Zn₈AgCu₄ (I4/mmm) / r2SCAN meta-GGA / permittivity at 633 nm (ε1): -24 / permittivity at 633 nm (ε2): 30
Sc2TaN3 (Pnma) / r2SCAN meta-GGA / permittivity at 633 nm (ε1): -8.6 / permittivity at 633 nm (ε2): 2.7
SrZrRh (P4/nmm) / r2SCAN meta-GGA / permittivity at 633 nm (ε1): 1.0 / permittivity at 633 nm (ε2): 12
Sn₂Zn₂Ba (P4/nmm) / r2SCAN meta-GGA / permittivity at 633 nm (ε1): 7.4 / permittivity at 633 nm (ε2): 23
CaPtSi (P21/c) / r2SCAN meta-GGA / permittivity at 633 nm (ε1): -1.8 / permittivity at 633 nm (ε2): 19
Ba₅Si₆ (Cmmm) / r2SCAN meta-GGA / permittivity at 633 nm (ε1): 7.0 / permittivity at 633 nm (ε2): 8.9
BiZn₄Au₃Ba₂ (P4̄m2) / r2SCAN meta-GGA / permittivity at 633 nm (ε1): -4.0 / permittivity at 633 nm (ε2): 18
Nb2WMo (F-43m) / r2SCAN meta-GGA / permittivity at 633 nm (ε1): -2.8 / permittivity at 633 nm (ε2): 24
Ga₃NiNb₂ (P6₃/mmc) / r2SCAN meta-GGA / permittivity at 633 nm (ε1): 7.7 / permittivity at 633 nm (ε2): 24
Pd₃Sc (P6₃/mmc) / r2SCAN meta-GGA / permittivity at 633 nm (ε1): 18 / permittivity at 633 nm (ε2): 21
AuY₆Te₃Se₂ (C2/m) / r2SCAN+rVV10 / permittivity at 633 nm (ε1): 0.65 / permittivity at 633 nm (ε2): 8.2
Ti₃Se₃S (P6₃/m) / r2SCAN meta-GGA / permittivity at 633 nm (ε1): 2.6 / permittivity at 633 nm (ε2): 7.9